DFT results

compound & system & functional & remark & isotropic part of the ¹¹⁵In hyperfine tensor [MHz] & smallest-magnitude eigenvalue of the In-115 hyperfine matrix [MHz] & principal ¹¹⁵In hyperfine coupling constant of intermediate magnitude [MHz] & principal value of A(¹¹⁵In) with the largest magnitude [MHz] \\
\hline
amorphous InGaZnO4 & In atom (neighbours O at 2.09, 2.12, 2.13 and 2.24 Å; H at 2.12 Å; nearest metal Ga at 3.27 Å; 2.12 Å from the defect) at an O vacancy holding one H (charge 0; as H on metal; the missing O was bonded to 3 In and 1 Zn; nearest metals Zn at 1.8 Å, In at 1.9 Å, In at 2.3 Å, In at 2.3 Å and Ga at 3.5 Å) & LAK on r²SCAN geometries & not checked against measurements; a learned potential made the glass; it may ionize in a larger cell; the isotropic part lacks core polarization; this form is never the stable one in HSE06 & 319 & 301 & 302 & 354 \\